hydrolysis of the Nb–O bond in the Nb2O5 cluster model NbO(OH)2-ONbO(OH)2 by H2O in aqueous solution (3 extra explicit H2O, pure water, hydrolysis reaction) was studied in ωB97M-V/C-PCM//B3LYP-D4 (remark: this method missed its lab check; the change with temperature is unreliable; the metal has fewer neighbors than in many solids, so may react far more easily than its film; the metal may hold too few waters; ωB97M-V's barriers on metals are below measured ones; forms with a further bridge, which can be much lower, were left out), where its log10 of the Eyring rate constant per bond (s⁻¹) in pure water at 80 °C equals 3.6 and its log10 of the Eyring rate constant per bond (s⁻¹) in pure water at 160 °C equals 5.4.
Within r2SCAN-D4//ωB97X-D3(BJ), the gas-phase dissociative electron attachment e⁻ + W(OH)2 → W(OH)⁻ + OH (remark: not checked against measurements; a ground state's spin is unsure) is found to have a thermochemical threshold at 0 K of 4.31 eV.
Lu3Cu4Ge4 in Immm (r2SCAN-relaxed structure, a < b < c) was studied in r2SCAN meta-GGA, where its average Fermi velocity equals 6.70 ×10⁵ m/s.
Within r2SCAN+rVV10//rev-vdW-DF2, the reaction Ti(NH3)CpCl2* → Ti(NH2)CpCl2* + H* on N/Ti-terminated TiN(100) (remark: the same calculation in rev-vdW-DF2 missed its lab check) is found to have an Ea from the adsorbed reactant of 0.84 eV.